We ran r2SCAN+U on SrNi2V2O8 (I41cd) and found that its magnetic moment per atom is 0.00 μ_B/atom.